First-principles data

Crystal, Symmetry, Method, Screened Coulomb repulsion μ
Y2ZnTl intermetallic, "Fm-3m, cubic", a calculation of the electrons' pair interaction (RPA screening on LDA's bands), 0.43